Within PBEsol, monoclinic Pd-Pt-Al compound Pd2PtAl2 (C2) is found to have a ΔH_f of -0.68 eV/atom. orthorhombic Al4BPAs4 (Imm2) was studied in r2SCAN, where its ΔH_f equals -0.41 eV/atom. TiZr2S5Se (Cm) was studied in LDA (remark: doubtful: it includes the strain energy of another functional's geometry), where its ΔH_f equals -1.62 eV/atom. Within PBEsol, trigonal rubidium lithium iridium chloride RbLiIrCl6 (P-31c) is found to have a ΔH_f of -1.15 eV/atom. Within r2SCAN+rVV10, orthorhombic PbMg4S3Se2 (Imm2) is found to have a ΔH_f of -1.33 eV/atom. In3Ga2P5 (R-3m) was studied in vdW-DF-cx (remark: doubtful: it includes the strain energy of another functional's geometry), where its ΔH_f equals -0.03 eV/atom. Within r2SCAN, rhombohedral cadmium lead sulfide Cd4PbS5 (R3m) is found to have a ΔH_f of -0.71 eV/atom. MgLaNi2Sb2 (P-3m1) was studied in HSE06, where its ΔH_f equals -0.79 eV/atom. tetragonal CuAlOSe (P4/nmm) was studied in MACE-MPA-0 (machine-learned potential) (remark: doubtful: it includes the strain energy of another functional's geometry), where its ΔH_f equals -1.17 eV/atom. trigonal Nb2MoSe4Te2 (P3m1) was studied in MS2 (remark: doubtful: it includes the strain energy of another functional's geometry), where its ΔH_f equals -0.68 eV/atom. Ga4GeSb2Se (I-42m) was studied in HSE06, where its ΔH_f equals -0.28 eV/atom. Experiment gives B2O3 (hexagonal, P3121) a formation enthalpy of -1273.5 kJ/mol, or -2.6398 eV/atom (298 K). β-B2O3 (Cmc21) was studied in rSCAN (remark: doubtful: it includes the strain energy of another functional's geometry), where its ΔH_f equals -2.55 eV/atom. Within LAK, Sc9In2GaN3 (P-3m1) (remark: doubtful: it includes the strain energy of another functional's geometry) is found to have a ΔH_f of -1.18 eV/atom. Within r2SCAN, Mg2AgO6I (R3) (R3 order with 62% unlike pairs) is found to have a ΔH_f of -1.38 eV/atom. Ni2PdCuIn8 (P422) was studied in rVV10 (remark: doubtful: it includes the strain energy of another functional's geometry), where its ΔH_f equals -0.11 eV/atom. Within MACE-MPA-0 (machine-learned potential), corundum-type Mg4Ta2O9 (P-3c1 order with 50% unlike pairs) is found to have a ΔH_f of -2.99 eV/atom.